Calculated properties

When the (11-20) surface of NbTi2SiC4 (P3m1) (8.1 Å film) is calculated with DFT-PBEsol, the density of states within about 0.2 eV of the Fermi level is 0.376 states/eV per atom.
When the (110) face of LaZnSi (lanthanum zinc silicide) (I41md) (film 4.5 angstroms in thickness) is calculated with DFT-HSE06, the density of states within about 0.2 eV of the Fermi level is 0.482 states/eV per atom.
When the (110) face of Cr-Ni-Zn compound CrNi5Zn4 (P4/mmm) (film 7.3 angstroms in thickness) is calculated with r2SCAN+rVV10 (remark: doubtful), the density of states within about 0.2 eV of the Fermi level is 0.585 states/eV per atom.
When the (110) face of Nb-Mo compound NbMo3 (Fm-3m) (film 8.9 angstroms in thickness) is calculated with HSE12s (remark: doubtful), the density of states within about 0.2 eV of the Fermi level is 0.615 states/eV per atom.
When a 2D form of AgGeSeS2 (C2/m) (layer number N = 1) is calculated with r2SCAN+D3(BJ), the density of states within about 0.2 eV of the Fermi level is 0.586 states/eV per atom.
When a (100)-oriented film of Sr-Pd-Zn-Sn compound SrPdZnSn2 (film thickness ~9 Å, plane indexed on the ordered lattice, Au replacing the outermost Pd atoms) is calculated with HSE12s+SOC, the density of states within about 0.2 eV of the Fermi level is 0.411 states/eV per atom.
We ran optPBE-vdW on a (100)-oriented film of Ir-Co-Zn compound Ir2CoZn (~9 Å thick, outermost Co replaced by Ni) and found that its density of states within about 0.2 eV of the Fermi level is 1.063 states/eV per atom, its spin polarisation near the Fermi level is -12.82 % and its largest spin moment on one atom is 0.725 μB.
We ran DFT (LDA) on the Ir-Co-Al compound IrCo2Al (P4/mmm) and found that its density of states within about 0.2 eV of the Fermi level is 1.321 states/eV per atom and its mean Fermi velocity is 2.435 10⁵ m/s.
We ran DFT-HSE06 on the (001) surface of Ti6C2O (P42/mnm) (18.3 Å film) and found that its density of states within about 0.2 eV of the Fermi level is 0.432 states/eV per atom.
We ran vdW-DF3-opt1 on the Rh-Pd-Zn-Ga compound RhPdZnGa (F-43m) and found that its density of states within about 0.2 eV of the Fermi level is 0.477 states/eV per atom and its mean Fermi velocity is 5.073 10⁵ m/s.
When Ag3Cu (P63/mmc) is calculated with SG4, the density of states within about 0.2 eV of the Fermi level is 0.315 states/eV per atom.
We ran vdW-DF on the Sc-Au-Cu-Zn compound Sc3Au2CuZn3 (P-62m) and found that its density of states within about 0.2 eV of the Fermi level is 0.669 states/eV per atom.
We ran r2SCAN+SOC on the (11-20) face of In-Bi compound InBi (P-6m2) (film 5.1 angstroms in thickness) (remark: doubtful) and found that its density of states within about 0.2 eV of the Fermi level is 0.546 states/eV per atom.
We ran DFT-PBEsol on ordered Hf0.25Zr0.25Ti0.5N (P4mm) and found that its density of states within about 0.2 eV of the Fermi level is 0.387 states/eV per atom, its shear modulus (Hill average) is 173.7 GPa, its Young's modulus (Hill average) is 429.9 GPa, its elastic constant C11 is 503.4 GPa, its elastic constant C12 is 225.2 GPa and its elastic constant C13 is 106.7 GPa.
When the (10-10) face of Ta-Ni-Al compound Ta2Ni3Al (P63/mmc) (film 8.4 angstroms in thickness) is calculated with DFT-r2SCAN, the density of states within about 0.2 eV of the Fermi level is 1.244 states/eV per atom.
We ran DFT (LDA) on the (010) face of Ti-Al compound TiAl5 (C2/m) (film 17.1 angstroms in thickness) and found that its density of states within about 0.2 eV of the Fermi level is 0.598 states/eV per atom.
When a (110)-oriented film of Rh-Ni-Cu-Ga compound RhNiCuGa (~8 Å thick, outermost Cu replaced by Au) is calculated with DFT-PBEsol (remark: doubtful), the density of states within about 0.2 eV of the Fermi level is 0.725 states/eV per atom.
When the Sc3BC3(110) surface (P4/mmm) (film 9.3 angstroms in thickness) is calculated with DFT (LDA), the density of states within about 0.2 eV of the Fermi level is 0.244 states/eV per atom.
We ran DFT (LDA) on the (001) face of VCoAs (vanadium cobalt arsenide) (Pnma) (film 10.3 angstroms in thickness) and found that its density of states within about 0.2 eV of the Fermi level is 0.985 states/eV per atom, its spin polarisation near the Fermi level is -14.23 % and its largest spin moment on one atom is 1.081 μB.
When the (100) surface of Ga2Al3O8 (C2/m) (13.5 Å film) is calculated with DFT-PBEsol, the density of states within about 0.2 eV of the Fermi level is 0.565 states/eV per atom.
We ran DFT-PBEsol on a (0001)-oriented film of Cr3N2 (chromium nitride) (slab thickness of about 7 Å) and found that its density of states within about 0.2 eV of the Fermi level is 0.954 states/eV per atom.
When the (010) face of Pd-Ni-Sn compound PdNiSn4 (P21/c) (film 7.0 angstroms in thickness) is calculated with DFT-PBEsol (remark: doubtful: the cells may differ in a second way, such as a distortion that only some of them made, so their differences needn't come from the stated change), the density of states within about 0.2 eV of the Fermi level is 0.283 states/eV per atom.
We ran DFT-r2SCAN on the (010) face of Sc-Bi compound Sc5Bi (Cmmm) (film 7.0 angstroms in thickness) and found that its density of states within about 0.2 eV of the Fermi level is 2.456 states/eV per atom.
We ran mBEEF on the pyrite-type RhO2(110) surface (film 5.1 angstroms in thickness) and found that its density of states within about 0.2 eV of the Fermi level is 0.338 states/eV per atom.
When the (110) face of Mg-Ti-Mo compound MgTi2Mo (P4/mmm) (film 6.8 angstroms in thickness) is calculated with WC, the density of states within about 0.2 eV of the Fermi level is 1.338 states/eV per atom.
We ran r2SCAN-L on W6Ag (C2/m) and found that its density of states within about 0.2 eV of the Fermi level is 0.523 states/eV per atom.
When CaZn (Pm-3m) is calculated with r2SCAN+rVV10, the density of states within about 0.2 eV of the Fermi level is 0.613 states/eV per atom and the mean Fermi velocity is 7.018 10⁵ m/s.
We ran vdW-DF-cx on the Zr8N2O3(110) surface (C2/m) (film 11.0 angstroms in thickness) and found that its density of states within about 0.2 eV of the Fermi level is 0.716 states/eV per atom.
When the (110) face of Rh-Ag-Zn compound RhAg3Zn4 (P4/mmm) (film 6.5 angstroms in thickness) is calculated with HISS (remark: doubtful), the density of states within about 0.2 eV of the Fermi level is 0.250 states/eV per atom.
We ran DFT-PBEsol on the Ca-La-Ag compound CaLa4Ag5 (P4/mmm) and found that its density of states within about 0.2 eV of the Fermi level is 1.006 states/eV per atom.
We ran r2SCAN+D3(BJ) on the (11-20) face of Y2PtTe (yttrium platinum telluride) (R-3m) (film 4.1 angstroms in thickness) and found that its density of states within about 0.2 eV of the Fermi level is 0.374 states/eV per atom.
We ran HSE12s on the (010) surface of Ti3Ge (Cmcm) (9.1 Å film) and found that its density of states within about 0.2 eV of the Fermi level is 0.668 states/eV per atom.